compound; space group; functional; result
PrCo9Si4; I4/mcm; DFT-r2SCAN; "intraband plasma frequency 2.27 eV; root-mean-square Fermi velocity 2.58 ×10⁵ m/s; ρ·λ 28.9 ×10⁻¹⁶ Ω m²; minimum unscreened plasma frequency 2.23 eV; maximum plasma frequency 2.34 eV; resistivity–mean free path product along the best axis 27.2 ×10⁻¹⁶ Ω m²"
GaV2Cl6; C2/m; r2SCAN+U+rVV10; "m*_DOS,h 8.0 m_0; effective density of states in the valence band at 300 K 5.7e+20 per cm³; splitting between the top valence band and the next same-spin band 0.39 eV"